{"compound": "Au3Zn3Zr2", "space_group": "R3m, #160", "method": "DFT-r2SCAN", "Zr 4d orbital occupancy per atom": 3.6, "occupied Zr 4d band center relative to the Fermi level [eV]": -2.70, "Au 5d orbital occupancy per atom": 9.6, "occupied Au 5d band center relative to the Fermi level [eV]": -5.33, "Zn 3d orbital occupancy per atom": 10, "occupied Zn 3d band center relative to the Fermi level [eV]": -7.66}
{"compound": "2H-BaNiO3", "space_group": "P63/mmc", "method": "r2SCAN+U", "average Bader charge of Ba [e]": 1.65, "average Bader charge of Ni [e]": 1.48, "average Bader charge of O [e]": -1.04}